Calculated properties

Formula & Space group & System & Functional & Remark & γ$_{surf}$ [J m-2] \\
\hline
Ti5TaRu6 & Immm & (001) surface, 6.5 Å film & HSE06 & doubtful: it includes the strain energy of another functional's geometry & 2.93 \\
Al$_{2}$ZnAu$_{2}$(010) surface & Pmmn, orthorhombic & slab thickness = 8.7 Å & r²SCAN & - & 1.06 \\
Pt2CuZn & R-3m & (11-20) surface, 8.3 Å film & LDA (VWN) & doubtful: it includes the strain energy of another functional's geometry & 2.12 \\
MoAl & Fd-3m & (110) surface, 6.5 Å film & r2SCAN+D3(BJ)-ATM & - & 2.49 \\
Y$_{4}$LaP$_{5}$(100) surface & Immm, orthorhombic & slab thickness = 8.0 Å & r2SCAN+SOC & - & 1.46 \\
AlGaSb$_{2}$(110) surface & Pca2$_{1}$, orthorhombic & slab thickness = 10.6 Å & GGA-PBEsol & - & 0.72 \\
Cu$_{2}$AgMg(100) surface & I4/mmm, tetragonal & slab thickness = 7.7 Å & HSE06 & doubtful: it includes the strain energy of another functional's geometry & 1.04 \\
Au$_{3}$Y$_{2}$Ca$_{2}$(10$\bar{1}$1) surface & R$\bar{3}$m, rhombohedral & slab thickness = 8.5 Å & PET-MAD-S 1.6 (machine-learned potential) & - & 0.86 \\
Cu$_{5}$Co$_{2}$(100) surface & C2/m, monoclinic & slab thickness = 12.3 Å & PET-OMat-S (machine-learned potential) & - & 1.83 \\
TaZrAlO$_{6}$(100) surface & P4$_{2}$nm, tetragonal & slab thickness = 9.3 Å & LDA & doubtful: it includes the strain energy of another functional's geometry & 1.62 \\
PbCsBr$_{3}$(100) surface & Cmcm, orthorhombic & slab thickness = 8.9 Å & LDA & doubtful: it includes the strain energy of another functional's geometry & 0.25 \\
Ga$_{5}$P$_{2}$As$_{2}$Sb(100) surface & C2, monoclinic & slab thickness = 17.9 Å & HSE06 & doubtful: it includes the strain energy of another functional's geometry & 1.05 \\
AgNiCo$_{2}$(110) surface & P4mm, tetragonal & slab thickness = 3.7 Å & AM05 & doubtful: it includes the strain energy of another functional's geometry & 2.32 \\
HoTlS2 & R-3m & (11-20) surface, 4.0 Å film & GGA-PBEsol & not the ground state & 0.54 \\
ZnHf$_{2}$C(11$\bar{2}$0) surface & R$\bar{3}$m, rhombohedral & slab thickness = 4.9 Å & HSE06 & doubtful: it includes the strain energy of another functional's geometry & 2.48 \\
Ru$_{3}$Sc$_{3}$BP$_{2}$(10$\bar{1}$0) surface & P$\bar{6}$2m, hexagonal & slab thickness = 11.3 Å & HSE12s & doubtful: it includes the strain energy of another functional's geometry & 2.35 \\
InAuMgCa(110) surface & C2/m, monoclinic & slab thickness = 12.4 Å & HSE06 & doubtful: it includes the strain energy of another functional's geometry & 0.95 \\
Ag$_{2}$Au$_{6}$Ge(010) surface & Cmmm, orthorhombic & slab thickness = 14.1 Å & HISS & doubtful: it includes the strain energy of another functional's geometry & 0.98 \\
BiRuPb$_{2}$O$_{6}$(001) surface & P2$_{1}$/c, monoclinic & slab thickness = 16.6 Å & LDA & not the ground state; doubtful: it includes the strain energy of another functional's geometry & 1.01 \\
Sc$_{2}$Te$_{3}$(11$\bar{2}$0) surface & R$\bar{3}$, rhombohedral & slab thickness = 14.1 Å & r2SCAN+SOC & doubtful: it includes the strain energy of another functional's geometry & 0.55 \\
B31 NiSi(001) surface & - & slab thickness = 5.5 Å & PET-OMat-S (machine-learned potential) & - & 1.79 \\
PbPdLa(10$\bar{1}$0) surface & P$\bar{6}$2m, hexagonal & slab thickness = 6.7 Å & GGA-PBEsol & - & 1.13 \\
Pd5Ni & P4/mmm & (110) surface, 5.8 Å film & HSE06 & doubtful: it includes the strain energy of another functional's geometry & 1.43 \\
Mo$_{3}$GeSi$_{5}$(110) surface & Imm2, orthorhombic & slab thickness = 12.2 Å & LDA & doubtful: it includes the strain energy of another functional's geometry & 2.73 \\